BaZn(CO3)2 in R-3c by HSE06 hybrid DFT => calculated band gap 5.89 eV
defect chalcopyrite ZnIn2Te4 by HSE06 hybrid DFT => calculated band gap 1.73 eV; vs lab value: band gap 1.4 eV (indirect, photoconductivity)
PdO2 in Pbcn by r2SCAN+rVV10 => calculated band gap 0.71 eV
Y4C3 in I-43d, start: r²SCAN by GW (G₀W₀@r2SCAN) => calculated band gap 1.02 eV
Zn3BeS4 in P-4m2 by HSE06 hybrid DFT => calculated band gap 3.88 eV
BaMg2BiSb in P3m1 by DD-r2SCANH with spin-orbit coupling => calculated band gap 1.02 eV
KGa(CN2)2 in I4/mcm by HSE06 hybrid DFT => calculated band gap 4.39 eV
Mg2HfB6 in P6/mmm by r2SCAN+rVV10 => calculated band gap 0.00 eV
Al3SiCN3 in Pmn21 by GW (G₀W₀@r2SCAN) => calculated band gap 5.45 eV
ScZrN2 in P4/nmm by r2SCAN meta-GGA => calculated band gap 0.00 eV
In4Ta4O3(CN2)F16 in P4mm, ISPIN = 1 by HSE06 hybrid DFT => calculated band gap 4.13 eV
cubic CsK2Sb by HSE06 hybrid DFT => calculated band gap 1.77 eV; vs lab value: band gap 1.0 eV